1. tungsten tetraboride (space group P6₃/mmc): r²SCAN modulus of rigidity 229 GPa, elastic modulus (E) 550 GPa
2. Zr₂MnNiPt₂Sb₃ (space group Imm2): r²SCAN modulus of rigidity 50 GPa, elastic modulus (E) 134 GPa
3. magnesium molybdate (space group P2₁/m): r²SCAN+U modulus of rigidity 36 GPa, elastic modulus (E) 91 GPa
4. MgRhGa (space group P-3m1): r²SCAN modulus of rigidity 47 GPa, elastic modulus (E) 124 GPa
5. Th₂CH₂ (space group P-3m1): r²SCAN+D4 modulus of rigidity 58 GPa, elastic modulus (E) 151 GPa
6. CsTa(BO3)2 (space group R-3m): r²SCAN modulus of rigidity 41 GPa, elastic modulus (E) 102 GPa
7. Li₃MgGeP₃ (space group Cc): r²SCAN modulus of rigidity 35 GPa, elastic modulus (E) 85 GPa
8. PbO (space group Ibam): r²SCAN modulus of rigidity 10 GPa, elastic modulus (E) 26 GPa